First-principles data

* bare m-HfO₂(001) surface, surface Hf atom (bonded to 4 O, and to 2 F of the adsorbate; 0.8 Å below the adsorbate-free surface's top heavy atom) beside reacted BF3 (split into BF2 (on Hf and O) and F (on Hf)), θ = 0.95 nm⁻²: PBEsol ΔSCF on r2SCAN+rVV10 geometries (remark: its lab check passed, but had no case like this; the surface is metastable, as it has a lower form; other products may be lower; less sure for a transition metal in a compound) Hf 4f7/2 binding energy shift relative to the substrate peak 0.29 eV